First-principles data

Within DFT-r2SCAN, RuCo<sub>3</sub>(10-10) in P-3m1 (4.4 Å thick) is found to have a surface energy of 2.32 J/m2.
Within DFT-PBEsol, CsCl-type NpAs(110) in Pm-3m (14.6 Å thick) is found to have a surface energy of 1.09 J/m2.
Within PET-OMat-S (machine-learned potential), Zr<sub>3</sub>Fe<sub>2</sub>Cu(101) in P4/mmm (8.9 Å thick) is found to have a surface energy of 1.93 J/m2.
The (110) surface of W in Pm-3n (11.6 Å film) was studied in EAM (force field), where its surface energy equals 2.02 J/m2. As measured, W (Im-3m) has a mean surface energy of 2.9 J/m² (crystal-vapour).
Within DFT-r2SCAN, CuGeSiP<sub>3</sub>(010) in Cm (7.5 Å thick) is found to have a surface energy of 0.90 J/m2.
Within DFT-HSE06, the (101) surface of Sc3Ru2Pt in P4/mmm (12.2 Å film) (remark: doubtful: it includes the strain energy of another functional's geometry) is found to have a surface energy of 2.20 J/m2.
The (110) surface of K3NbO2S2 in Fmm2 (17.2 Å film) was studied in MS-PBEl (remark: doubtful: it includes the strain energy of another functional's geometry), where its surface energy equals 0.24 J/m2.
GaO(100) in Immm (9.8 Å thick) was studied in OFR2 (remark: doubtful: it includes the strain energy of another functional's geometry), where its surface energy equals 1.08 J/m2.
Within DFT (LDA), MnB(001) in Cmcm (17.6 Å thick) (remark: doubtful: it includes the strain energy of another functional's geometry) is found to have a surface energy of 3.75 J/m2.
CdHg<sub>2</sub>Zn<sub>2</sub>Te<sub>5</sub>(100) in I-4m2 (4.5 Å thick) was studied in DFT-PBEsol, where its surface energy equals 0.21 J/m2.
Within MACE-MPA-0 (machine-learned potential), LuYO<sub>4</sub>(010) in Cm (3.6 Å thick) is found to have a surface energy of 1.19 J/m2.
CaNi<sub>2</sub>O<sub>5</sub>(100) in Pmmn (3.6 Å thick) was studied in DFT-r2SCAN, where its surface energy equals 0.55 J/m2.